Calculated properties

According to optB88-vdW, PdCo8 (I4/mmm) has a net magnetic moment μ of 1.50 μ_B/atom.
According to DFT-LDA, Cd3Zn3S2Se4 (P3m1) has a direction-averaged hole mass mh (harmonic mean) of 0.236 m₀.
At the r²SCAN level, LaBiO3 (R-3) (at 2 GPa) shows a lowest Γ-point phonon frequency excluding acoustic modes (imaginary reported as negative) of 98.42 1/cm, a mean clamped-ion dielectric constant of 5.032, an isotropically averaged refractive index n(λ → ∞) of 2.243 and a birefringence (ne − no) of -0.077.
At the r²SCAN level, Sc2InGaN4 (P3m1) (+1.6% uniaxial strain along [0001]) shows a volume of 14.1 Å3/atom.
Measurements on Ag2Se (P212121) find a formation enthalpy of -9 kcal/mol (298 K). According to r2SCAN+D4, orthorhombic Ag2Se (remark: doubtful: it includes the strain energy of another functional's geometry) has a heat of formation of -0.13 eV atom⁻¹.
At the HSE level, ordered Rb0.5K0.5LiSe (P4mm) shows a calculated smallest direct gap of 3.440 eV.
At the HSE06+BSE level, Na5BiF8 (C2/m) shows a ground-state direct-exciton binding energy of 2.413 eV, a lowest optically allowed excitonic transition energy of 4.024 eV and a 589 nm refractive index with excitonic contributions included of 1.547.
At the TPSS level, Pb2VO4 (I4/mmm) shows a net magnetic moment μ of 0.14 μ_B/atom.
At the r2SCAN+rVV10 level, InGaBAs3 (Cm) shows an average electron effective mass of 0.26 m₀.
At the HSE level, HgSnAs2 (I-42d) (remark: without LO-TO splitting) shows a highest optical phonon frequency at Γ of 231 1/cm.
At the mBEEF level, B8 AlP (pressurized to 2 GPa) shows a D(E) averaged from about 0.2 eV below to about 0.2 eV above EF of 0.104 states/eV per atom.
According to PBEsol+DMFT, WC-type NbN (pressurized to 2.5 GPa) has a maximum PM-phase persistent d-shell moment of 0.059 μB and an instantaneous d-shell moment (maximum over sites) of 1.567 μB.